First-principles data

At the rev-vdW-DF2 level, CF2O adsorbed on Ir(111) (remark: this method missed its lab check) shows an E_ad (negative = bound) of -0.48 eV and a ΔE_form (ref. H2O(g), CH4(g), HF(g), H2(g)) of 2.28 eV.

At the GGA-PBEsol level, Ni_i diffusion along the Σ3 (112)[1-10] symmetric tilt boundary in NiAl (CsCl type) (remark: not checked against measurements) shows an energy barrier to migration along [1-10] of 0.05 eV, an energy barrier to migration along [11-1] of 0.96 eV, a lowest-direction migration energy relative to bulk of -0.15 eV and a migration barrier in the easiest direction minus the bulk's, plus the segregation energy of -1.32 eV.

According to ωB97X-D3(BJ), gaseous Sn(iPr)⁺ (singlet, cation of: isopropyltin) has a zero-point vibrational energy (ZPVE) of 2.501 eV.

According to r2SCAN+rVV10, a t-HfO2 (112) slab in vacuum (P42/nmc, 8 cation layers) (orientation given for a 3.6 × 3.6 × 5.2 Å bulk cell, each surface carrying 3 adsorbed HF per 36 Å²) (remark: not checked against measurements; it may have no barrier to the lower form; only metastable) has an average bond length d_avg between surface OH and its 2 coordinating cations of 2.14 Å, a mean Bader charge q_B of surface OH species shared by 2 metal centres of -0.67 e, an avg. M–H2O bond length (surface H2O, bound to 1 cation) of 2.24 Å and a mean Bader charge q_B of surface H2O ligands bound to 1 metal centre of 0.06 e.

At the HSE06 hybrid DFT level, C in an interstitial position in AlN (aluminum nitride) (defect charge of +2) (remark: from a small supercell, whose images affect the defect strongly; rough, as a distortion around the defect is nearly unstable) shows a C–N stretching force constant for the nearest N atom of 111.1 eV/Å², a C–Al stretching force constant for the nearest Al atom of 14.9 eV/Å² and a bond-stretching force constant between carbon and each of its 2nd to 3rd closest aluminum atoms of 2.7 eV/Å².

According to DD-RSH-CAM, H substituting for C in 4H-silicon carbide (2a site, CN = 4 (Si), d_avg = 1.89 Å) has a max. stable charge state q of 3 e and a lowest stable net charge of -1 e.

At the PBE0-D3(BJ)//ωB97X-D3(BJ) level, an intermediate in the gas-phase formation of RhH(CO)2 and AlH2(CH2CHCH2) from Rh(CH2CHCH2)(CO)2 and AlH3 via ligand exchange (singlet state, old and new bonds both present) (remark: not checked against measurements) shows a ΔH_298 with respect to the isolated reactants of -80.4 kJ mol⁻¹.

At the r2SCAN+rVV10 level, the reaction H* + H* → H2(g) (recombinative desorption) at the two atoms of one dimer (Si-H and Si-H) on otherwise clean Si0.75Ge0.25(001)-2×1, strained to the lattice of Si (−1.0%) (2.36 nm² cell) (remark: this method missed its lab check on barriers; one random arrangement of the alloy) shows an activation energy E_a of 2.46 eV and a reverse barrier height with respect to the products in their adsorbed state of 0.49 eV.

According to GGA-PBEsol, wurtzite ZnO with Mg on 16.7% of the cation sites ((0001) film at +2% biaxial strain, one quasi-random Zn40Mg8O48 cell) (remark: not checked against measurements) has a cell length a of 3.301 Å and a c-axis lattice constant of 5.084 Å.

At the r2SCAN meta-GGA level, an ordered alloy with titanium at a site fraction x = 1/16 on the germanium sublattice of Ge (germanium) (#227) (F-43m Ge15Ti cell, zero net charge, [111] tensile loading, transverse and shear stresses relaxed) shows a smallest germanium–germanium separation at maximum stress between atoms that were neighbours at zero strain of 2.46 Å, a d_max(Ge–Ge) at peak stress over the neighbour pairs of the undeformed lattice of 2.99 Å, a minimum Ge–Ti distance at maximum stress among atoms that are neighbors in the unstrained crystal of 2.57 Å and a largest separation of initially neighbouring germanium and titanium atoms at the highest stress reached of 2.75 Å.

At the r2SCAN meta-GGA level, Ru substituting for Si in sinoite (disilicon dinitride oxide) (remark: this charge state isn't settled) shows a shortest Ru–O separation, defect charge +2 of 1.80 Å, a displacement of Ru from the lattice site in charge state +2 of 0.13 Å, a shortest Ru–N separation, defect charge -2 of 1.98 Å and a displacement of Ru from the lattice site in charge state -2 of 0.62 Å.

At the r2SCAN+rVV10 level, the reaction MoO2Cl2 → MoO2Cl* + Cl* (dissociative adsorption) on non-crystalline InGaZnO4 with an adsorbate-free surface (slab area 1.16 nm² per cell) (remark: one patch of a glass that a learned potential made) shows a top of the slab's occupied states referenced to vacuum before the step of -7.24 eV, a pre-reaction slab LUMO (vs. vacuum) of -5.32 eV and an outward dipole moment of the cell at the transition state relative to the unreacted surface of -0.28 e Å.

At the optB88-vdW//rev-vdW-DF2 level, the reaction AlH2I* → AlH2* + I* on Cu(111) (remark: this method puts whole depositions too far uphill) shows a ΔE of reaction with adsorbates at infinite separation of 0.06 eV.

At the r2SCAN-D4/SMD//B3LYP-D4 level, the aqueous cleavage of the Si-N bond of SiF3-NHSiH3 (a cluster model of silicon nitride) by NH2OH (by its O) (extra explicit waters: 3, etchant: 1 M, mechanism: associative) (remark: this method missed its lab check; no saddle was found, so a constrained structure stands in for it) shows a Gibbs free energy of the first transition state (Si-O bond formation) relative to the separated reactants at 25 °C of 23.2 kJ mol⁻¹.

According to r2SCAN+rVV10 + harmonic transition-state theory on rescaled r2SCAN geometries and vibrations, migration of the Ar interstitial in Mo (molybdenum) (#229) (remark: not checked against measurements; most of the impurity would be trapped at vacancies, so a measured diffusivity would be lower) has a log₁₀ D (D in m²/s) at 100 °C of -9.7, a log₁₀ D (D in m²/s) at 400 °C of -8.6, a log₁₀ D (D in m²/s) at 800 °C of -8.0, an activation energy for diffusion from the Arrhenius slope at 400 °C of 0.19 eV and a log10 of the diffusion pre-exponential factor D_0 (m²/s) at 400 °C of -7.2.

At the r2SCAN+rVV10 level, rutile TiO2 with 2 Y_Ti and 1 V_O per 8-f.u. cell ((001) film held at +2% biaxial epitaxial strain, most favorable configuration found, Imm2 (No. 44)) (remark: not checked against measurements) shows an effective coordination number (ECN) of yttrium of 5.8, a maximum Y displacement from the ideal position of 0.20 Å and a maximum O displacement from the ideal position of 0.26 Å.

At the B2GP-PLYP-D3(BJ)//ωB97X-D3(BJ) level, ScH⁺ formation from gas-phase ScH2 (e⁻ + ScH2 → ScH⁺ + H + 2e⁻) (remark: not checked against measurements) shows a thermochemical threshold at 0 K of 8.98 eV.

At the LAK + a wind-force scattering model level, the jump of one solute Ge atom into a neighboring Rh vacancy in Rh (Fm-3m) (2.69 Å jump with fractional vector 0, 0.5, 0.5) (remark: the same calculation in r2SCAN missed its lab check; its sign is often wrong in transition metals) shows an electromigration wind-force coefficient K, Z*_wind × ρ, with j parallel to the jump vector (negative = force in the direction of electron flow) of 54 μΩ·cm.

According to DFT-LDA, polar orthorhombic (Pca21) ZrO2 with Be on 3.12% of the cation sites and compensating vacancies on 1.56% of the O sites ((111) film at +2% biaxial strain, one quasi-random Zr31BeO63 cell, single domain, axis 1 the long one and 3 along the polarization as counted from fluorite) (remark: not checked against measurements) has an elastic stiffness constant C11 of 316 GPa, an elastic stiffness constant C22 of 359 GPa, an elastic stiffness constant C33 of 355 GPa, an elastic stiffness constant C23 of 113 GPa, an elastic stiffness constant C13 of 102 GPa and an elastic stiffness constant C12 of 120 GPa.

According to HSE06 hybrid DFT, C at an interstitial site near the interface between (11-20)-oriented 4H-SiC and its SiO2 overlayer (0.9 Å into the 4H-SiC from interface 1, bonded to 1 C + 2 Si at charge +2, bonded to 1 C + 3 Si at charge -2) (remark: one site in one model; this method missed its lab check) has an isotropic C-13 hyperfine coupling of the atom with the largest spin density, charge state -1 of 54.4 MHz.

At the HSE06 on r2SCAN geometries level, an In atom (neighbours O at 2.03, 2.06, 2.06 and 2.09 Å; nearest metal Ga at 3.25 Å; 2.54 Å from the defect) at interstitial H (charge 0; as H on metal; nearest metals In at 1.9 Å, Ga at 2.3 Å, In at 2.5 Å, Ga at 2.9 Å and In at 3.1 Å) in amorphous In-Ga-O with In:Ga = 1:1 (remark: a learned potential made the glass; the structure isn't a minimum in HSE06; this form is never the stable one in HSE06) shows a s-channel spin population in the atom's projector augmented-wave sphere of -0.004 electrons, a p-electron spin moment of the atom within its PAW sphere of -0.004 electrons and a d spin density integrated over the atom's PAW sphere of 0.000 electrons.

At the r2SCAN-D4//PBE0-D3(BJ) level, the gas-phase reaction Zr(NMe2)3(NEtMe) → Zr(NHMe)(NMe2)3 + C2H4 (remark: not checked against measurements) shows an enthalpy of activation at 298 K (one step) of 262.3 kJ mol⁻¹.

At the r2SCAN+rVV10 level, B2H6 adsorbed on the bare (0001) facet of Ru (coverage 0.99 per nm², reacted: split into B2H5 (on Ru) and H (on Ru), 2 B-H bonds opened) shows a shortest bond from adsorbate B to surface Ru of 2.15 Å and a shortest bond from adsorbate H to surface Ru of 1.73 Å.

At the GGA-PBEsol level, randomly placed interstitial H atoms in TiSi2 (Fddd) (2.9 per 100 lattice sites) shows a root mean square deviation (RMSD) of atomic positions from the lattice sites of 0.04 Å, a largest principal strain against the perfect crystal at equal volume (in any cell, uncertain by up to 2 points) of 0.2 %, a mean number of silicon neighbours around an interstitial of 2 and a mean number of titanium neighbours around an interstitial of 2.